Computed values

HSE predicts that orthorhombic NaAu₃Co₄O₈ [Imm2, orthorhombic] (remark: doubtful: the cell and its end members may not have kept one structure) has an energy of mixing from AuCoO2 and NaCoO2 in the P63/mmc structure of 42.39 meV/atom.